Computed values

DFT (PBEsol) run on Co4Ni [Immm], (010) surface, 5.2 Å film finished: γ_surf = 2.96 J/m2
SevenNet-l3i5 (machine-learned potential) run on ordered RbMg0.5Cd0.5F3 [Fm-3m, cubic], (110)-oriented surface, 9.0-Å-thick slab finished: γ_surf = 0.72 J/m2
r2SCAN meta-GGA run on BeZn2Te3 [Imm2], (100) surface, 4.2 Å film finished: γ_surf = 0.27 J/m2
PET-MAD-S 1.6 (machine-learned potential) run on BaGa4 [I4/mmm, tetragonal], (100)-oriented surface, 11.3-Å-thick slab finished: γ_surf = 0.77 J/m2